DFT results

Q: What does optB88-vdW give for TaVP2 in Imm2?
A: The density of states within about 0.2 eV of the Fermi level is 0.243 states/eV per atom and the mean Fermi velocity is 2.490 10⁵ m/s.

Q: What does hybrid DFT (HSE06) give for AuPrSi in P63mc?
A: The density of states within about 0.2 eV of the Fermi level is 0.269 states/eV per atom, the spin polarisation near the Fermi level is 52.34 % and the largest spin moment on one atom is 2.013 μB.

Q: What does hybrid DFT (HSE06) give for full-Heusler GaCo2Fe (+1.5% [111] uniaxial strain, lateral dimensions fixed)?
A: The density of states within about 0.2 eV of the Fermi level is 0.616 states/eV per atom, the spin polarisation near the Fermi level is -61.78 %, the largest spin moment on one atom is 3.269 μB, the energy relative to the unstrained cell is 2.346 meV/atom and the uniaxial stress, positive in tension is 3.864 GPa.

Q: What does DFT (PBEsol) give for MgZnGa6 in P4/mmm?
A: The density of states within about 0.2 eV of the Fermi level is 0.353 states/eV per atom, the shear modulus (Hill average) is 5.77 GPa, the Young's modulus (Hill average) is 16.78 GPa, the elastic constant C11 is 76.67 GPa, the elastic constant C12 is 57.22 GPa and the elastic constant C13 is 50.38 GPa.

Q: What does vdW-DF-C09 give for HgGaSe2 in R-3m?
A: The density of states within about 0.2 eV of the Fermi level is 0.192 states/eV per atom and the mean Fermi velocity is 11.92 10⁵ m/s.

Q: What does v2-sregTM give for In4GaAsSb4 in R3m (at 6 GPa)?
A: The density of states within about 0.2 eV of the Fermi level is 0.025 states/eV per atom.

Q: What does rVV10 give for Nb3S3SeTe2 in Cm?
A: The density of states within about 0.2 eV of the Fermi level is 0.920 states/eV per atom.

Q: What does WC give for Ga2La3 in I4/mmm (biaxial ε_∥ = +3%, (001) plane)?
A: The density of states within about 0.2 eV of the Fermi level is 1.215 states/eV per atom and the mean in-plane stress, positive in tension is 1.144 GPa.